Simulation summary

compound  case  theory  remark  peak energy of the proposed reaction pathway with respect to the gaseous reactant [eV]
surface reaction NbF5* → NbF4* + F* over Si-terminated NbSi2(10-12) with a preadsorbed F density of 13.7 per nm²  simulation cell of 1.53 nm² in the surface plane  optB88-vdW//rev-vdW-DF2  the same calculation in rev-vdW-DF2 missed its lab check on clean surfaces' barriers; the surface itself rearranges; the layer rearranges into a higher form than its reference, and a lower one may exist; may include a further rebuilding of the surface; no saddle, and the path may rise further  2.07
reaction SiH3Cl* → SiH3* + Cl* on Si-terminated TaSi2(10-12) precovered with 7.9 CH3O per nm²  simulation cell of 1.53 nm² in the surface plane  RPBE//rev-vdW-DF2  the layer has a lower arrangement that the search missed; the surface itself rearranges; the search may have missed a lower arrangement of the layer; may include a further rebuilding of the surface; any barrier to entering the layer is left out; no saddle, and the path may rise further  1.32